Calculated properties

* HfTiIr2Co2Zn2 (space group #115), Ta incorporated on the Ti sublattice (Ta(Ti)), 1/4 substitution: DFT-r2SCAN density of states N(E) averaged over approximately E_F ± 0.4 eV 0.455 states/eV per atom
* SrCaY4S8 (space group #160), neutral Sr on the Y site (Sr(Y)) (6-fold site), 28-atom supercell, referenced to the pure elements: DFT-PBEsol defect formation energy 2.6 eV
* ScCuB (1 0 0) surface (space group #63), slab thickness = 3.4 Å: DFT-PBEsol density of states N(E) averaged over approximately E_F ± 0.2 eV 1.069 states/eV per atom
* CaRuFeSi2 (space group #119), neutral Si monovacancy (V(Si)), cell size N_atoms = 25: DFT-PBEsol (remark: doubtful: the cells may be in different spin or electronic states, so their differences needn't come from the stated change) density of states N(E) averaged over approximately E_F ± 0.4 eV 0.685 states/eV per atom
* Ba2SrCaS4 (space group #10), P incorporated on the S sublattice (P(S)) (next to 3 Ba, 1 Ca and 2 Sr), 1/16 substitution: DFT-PBEsol total spin moment m_s of the cell 1 μB, maximum atom-resolved spin moment 0.573 μB
* NbMo6 (10-10) surface (space group #148), slab thickness = 6.8 Å: r2SCAN+SOC density of states N(E) averaged over approximately E_F ± 0.2 eV 0.979 states/eV per atom
* KBS2 (10-11) surface (space group #167), slab thickness = 10.7 Å: DFT (LDA) ionization energy 5.4 eV
* BeCdSn2As4 (space group I-4), (100) surface, 11.6 Å film: r2SCAN+rVV10 ionization energy 4.9 eV
* Ti4AuAsN2 (space group #187): SevenNet-l3i5 (machine-learned potential) bulk modulus K 141 GPa
* ZrSnTe4 (space group Cmc21), sheet, 1 layer: rev-vdW-DF2 ionization energy 4.9 eV
* TiMoN (space group P4/nmm): WC density of states N(E) averaged over approximately E_F ± 0.4 eV 0.572 states/eV per atom
* paraguanajuatite (Bi2Se3), Na incorporated on the Bi sublattice (Na(Bi)), 1/14 substitution: r2SCAN+rVV10 lattice constant a 4.127 Å, lattice constant c 28.98 Å, avg. dopant–NN distance (6 neighbors) 2.987 Å, relative change in volume per atom -1.863 %